First-principles data

When ordered ZnS0.5Te0.5 [P3m1, No. 156] (biaxially strained by +2.4% in the (11-20) plane) is calculated with GGA-PBEsol, the E(ε) − E(0) is 9.217 meV atom⁻¹ and the avg. in-plane stress (+ = tension) is 2.558 GPa.
When NiPdTi5V [Pmm2, No. 25] (biaxially strained by +4.5% in the (100) plane) is calculated with PET-OMat-S (machine-learned potential), the E(ε) − E(0) is 38.55 meV atom⁻¹ and the avg. in-plane stress (+ = tension) is 8.577 GPa.